DFT (r2SCAN) gives an O atom (bonded to 2 In and 1 Ga; 3.38 Å from the defect) at an O vacancy (charge 0; the missing O was bonded to 1 In and 3 Zn; nearest metals Zn at 1.7 Å, Zn at 1.9 Å, In at 2.0 Å, Zn at 2.5 Å and Ga at 3.5 Å) in InGaZnO4 with an amorphous structure (remark: such values missed their lab check; a learned potential made the glass; it may ionize in a larger cell; the sign means little, as η is near 1) an oxygen-17 quadrupolar coupling C_Q of 3.49 MHz and an EFG asymmetry parameter η of 0.95.